r²SCAN gives the lanthanum osmium oxide La₄Os₆O₁₉ [#197] a L* (CIELAB colour) of 49, an a* value of 2, a CIELAB b* of -13 and a C* (CIELAB color) of 13.
r2SCAN+rVV10 predicts that MnTaS4 [P2/m] has a C44 of 11.9 GPa, a C55 of 10.0 GPa, a C66 of 38.6 GPa, a C15 of -1.6 GPa, a C25 of 2.9 GPa and a C35 of 0.3 GPa.